ruthenium film growth reaction Ru(CO)5(g) + 5 N2O(g) → Ru(s) + 5 CO2(g) + 5 N2(g)
functional: r²SCAN+rVV10//rev-vdW-DF2
remark: this method missed its lab check, putting depositions too far uphill
electronic energy of reaction: -14.59 eV
reaction free energy at 200 °C with each gas at 1 bar: -17.09 eV
reaction free energy at 300 °C with each gas at 1 bar: -17.57 eV
reaction free energy at 400 °C with each gas at 1 bar: -18.06 eV

reaction 3 Ni(EtCp)2(g) + AlCl3(g) → Ni3Al(s) + 6 cyclo[C(CHCH3)CHCHCHCH](g) + 3/2 H2(g) + 3 HCl(g)
functional: RPBE//rev-vdW-DF2
remark: this method missed its lab check, putting depositions too far uphill
electronic energy of reaction: 4.40 eV
reaction free energy at 200 °C with each gas at 1 bar: -0.99 eV
reaction free energy at 300 °C with each gas at 1 bar: -1.93 eV
reaction free energy at 400 °C with each gas at 1 bar: -2.88 eV

reaction Rh(C2H4)2Cp(g) + 3/2 Al(CH3)2Cl(g) → RhAl(s) + 1/2 AlCl3(g) + CpH(g) + 2 C2H4(g) + 3/2 C2H2(g) + 5/2 H2(g)
functional: optB88-vdW//rev-vdW-DF2
remark: this method missed its lab check, putting depositions too far uphill
electronic energy of reaction: 3.21 eV
reaction free energy at 200 °C with each gas at 1 bar: -0.37 eV
reaction free energy at 300 °C with each gas at 1 bar: -0.98 eV
reaction free energy at 400 °C with each gas at 1 bar: -1.60 eV

reaction [RuCl2(CO)3]2(g) + 5/2 Si2H6(g) → Ru2Si3(s) + 2 SiCl2(g) + 6 CO(g) + 15/2 H2(g)
functional: RPBE//rev-vdW-DF2
remark: this method missed its lab check, putting depositions too far uphill
electronic energy of reaction: 1.83 eV
reaction free energy at 200 °C with each gas at 1 bar: -6.32 eV
reaction free energy at 300 °C with each gas at 1 bar: -7.85 eV
reaction free energy at 400 °C with each gas at 1 bar: -9.37 eV

reaction 1/2 [RhCl3]2(g) + Si2H6(g) → RhSi(s) + SiHCl3(g) + 5/2 H2(g)
functional: RPBE//rev-vdW-DF2
remark: this method missed its lab check, putting depositions too far uphill
electronic energy of reaction: -5.44 eV
reaction free energy at 200 °C with each gas at 1 bar: -6.37 eV
reaction free energy at 300 °C with each gas at 1 bar: -6.55 eV
reaction free energy at 400 °C with each gas at 1 bar: -6.72 eV

reaction Cu(acac)2(g) + 2 [AlCl3]2(g) + 4 H2(g) → CuAl2(s) + 2 Al(acac)Cl2(g) + 8 HCl(g), acac: acetylacetonate
functional: r²SCAN+rVV10//rev-vdW-DF2
remark: this method missed its lab check, putting depositions too far uphill
electronic energy of reaction: 4.95 eV
reaction free energy at 200 °C with each gas at 1 bar: 2.81 eV
reaction free energy at 300 °C with each gas at 1 bar: 2.37 eV
reaction free energy at 400 °C with each gas at 1 bar: 1.94 eV

reaction 1/2 AlH3(N(CH3)3)(g) + 1/2 [IrCl3]2(g) → Ir(s) + 1/2 AlCl3(g) + 1/2 N(CH3)3(g) + 3/2 HCl(g)
functional: r²SCAN+rVV10//rev-vdW-DF2
remark: this method missed its lab check, putting depositions too far uphill
electronic energy of reaction: -3.56 eV
reaction free energy at 200 °C with each gas at 1 bar: -4.54 eV
reaction free energy at 300 °C with each gas at 1 bar: -4.74 eV
reaction free energy at 400 °C with each gas at 1 bar: -4.93 eV

reaction 3 RhSi(s) + SiH4(g) → Rh3Si4(s) + 2 H2(g)
functional: rev-vdW-DF2
remark: not checked against measurements
electronic energy of reaction: -0.26 eV
reaction free energy at 200 °C with each gas at 1 bar: -0.77 eV
reaction free energy at 300 °C with each gas at 1 bar: -0.87 eV
reaction free energy at 400 °C with each gas at 1 bar: -0.97 eV

the reaction Ti(CH3CH(CH3)O)4(g) + Al(C2H5)3(g) → TiAl(s) + 2 CH3CH2CH3(g) + 2 CH3CHCH2(g) + C2H4(g) + 4 CO(g) + 11/2 H2(g)
functional: r²SCAN+rVV10//rev-vdW-DF2
remark: this method missed its lab check, putting depositions too far uphill
electronic energy of reaction: 13.38 eV
reaction free energy at 200 °C with each gas at 1 bar: 3.46 eV
reaction free energy at 300 °C with each gas at 1 bar: 1.73 eV
reaction free energy at 400 °C with each gas at 1 bar: 0.01 eV

reaction 7 Al(C2H5)3(g) + TiF4(g) → Al3Ti(s) + 4 Al(C2H5)2F(g) + 13 C2H4(g) + 13/2 H2(g)
functional: rev-vdW-DF2
remark: this method missed its lab check, putting depositions too far uphill
electronic energy of reaction: 9.91 eV
reaction free energy at 200 °C with each gas at 1 bar: -1.49 eV
reaction free energy at 300 °C with each gas at 1 bar: -3.49 eV
reaction free energy at 400 °C with each gas at 1 bar: -5.47 eV

MoCl4(g) + 6 SiH2Cl2(g) → MoSi2(s) + 4 SiCl4(g) + 6 H2(g)
functional: optB88-vdW//rev-vdW-DF2
remark: this method missed its lab check, putting depositions too far uphill
electronic energy of reaction: -3.73 eV
reaction free energy at 200 °C with each gas at 1 bar: -4.58 eV
reaction free energy at 300 °C with each gas at 1 bar: -4.71 eV
reaction free energy at 400 °C with each gas at 1 bar: -4.85 eV

reaction Co(iPr-dad)2(g) + 2 SiH4(g) → CoSi2(s) + 2 CH3CN(g) + 6 C2H2(g) + 8 H2(g) + 2 NH3(g), iPr-dad: 1,4-diisopropyl-1,4-diazabutadiene
functional: r²SCAN+rVV10//rev-vdW-DF2
remark: this method missed its lab check, putting depositions too far uphill
electronic energy of reaction: 17.64 eV
reaction free energy at 200 °C with each gas at 1 bar: 5.35 eV
reaction free energy at 300 °C with each gas at 1 bar: 3.16 eV
reaction free energy at 400 °C with each gas at 1 bar: 0.95 eV